First-principles data

ZnAl3 (P4/mmm) / PET-OMat-S (machine-learned potential) / cell volume per atom 16.2 Å^3/atom